Computed values

TaCoTe2 (P21/c), P substituting for Te (5-fold site), 1 in 16 by HSE06+D3(BJ) (remark: doubtful: the run may have ended in a false, metastable or unconverged electronic or spin state) → substitution energy 0.16 eV
thortveitite (Sc2Si2O7) (C2/m), Ru substituting for Sc, 1 in 8 by r2SCAN+rVV10 → substitution energy 8.82 eV
LiScI4 (C2/m), Te substituting for I (next to 1 Li and 2 Sc), 1 in 24 by PET-OMat-S+D3(BJ) (machine-learned potential) → substitution energy 1.88 eV
BiIn2Se4 (Imma), substitutional Pb impurity at the In site (Pb_In) (6-fold site), site fraction 1/8 by r2SCAN+rVV10+SOC (remark: doubtful: it includes the strain energy of another functional's geometry) → substitution energy 0.00 eV
SiO2 (C2/m), substitutional Mg impurity at the Si site (Mg_Si) (site 1 of 2), site fraction 1/12 by r²SCAN → substitution energy 7.14 eV
ordered WS1.75Te0.25 (Pm), substitutional Se impurity at the S site (Se_S) (site 7 of 7), site fraction 1/28 by r2SCAN+SOC (remark: doubtful: it includes the strain energy of another functional's geometry) → substitution energy 0.45 eV
PdPt4CrP (P4/mmm), substitutional Ir impurity at the Pt site (Ir_Pt), site fraction 1/16 by r²SCAN → substitution energy 0.37 eV
GeCu2O4 (C2/c), Ti substituting for Ge, 1 in 4 by MS-PBEl (remark: doubtful: it includes the strain energy of another functional's geometry) → substitution energy -4.05 eV
UPS (P4/nmm), substitutional N impurity at the S site (N_S), site fraction 1/8 by PET-OMat-S (machine-learned potential) → substitution energy 1.11 eV
Sn2Rh (I4/mcm), substitutional Ge impurity at the Sn site (Ge_Sn), site fraction 1/16 by N12 (remark: doubtful: it includes the strain energy of another functional's geometry) → substitution energy 0.40 eV
CdK2P2O7 (C2/c), substitutional F impurity at the O site (F_O) (site 3 of 4), site fraction 1/14 by HSE06 (remark: doubtful: it includes the strain energy of another functional's geometry) → substitution energy 1.84 eV
RhBaSbO6 (P312), substitutional Os impurity at the Rh site (Os_Rh), site fraction 1/6 by r²SCAN → substitution energy -1.80 eV
Pt2ScY (Fm-3m), substitutional Hf impurity at the Sc site (Hf_Sc), site fraction 1/8 by r²SCAN → substitution energy 0.57 eV
Ga4GeSb2Te (I-42m), substitutional Cd impurity at the Ga site (Cd_Ga), site fraction 1/16 by r2SCAN+SOC (remark: doubtful: it includes the strain energy of another functional's geometry) → substitution energy 0.64 eV
VLi3OF5 (P1), substitutional Cr impurity at the vanadium site (Cr_V), site fraction 1/4 by PBEsol → substitution energy 2.04 eV
Ca2HfZrSb4 (P2/m), Bi substituting for Sb (next to 3 Ca, 1 Hf and 2 Zr), 1 in 16 by vdW-DF-cx (remark: doubtful: it includes the strain energy of another functional's geometry) → substitution energy 0.51 eV